First-principles data

Calculations on Mg2Cr3TiS8 in R-3m with r²SCAN yield a mean Mg on-site force constant of 112 N/m, a mean Cr on-site force constant of 180 N/m, a mean Ti on-site force constant of 147 N/m and a mean S on-site force constant of 141 N/m.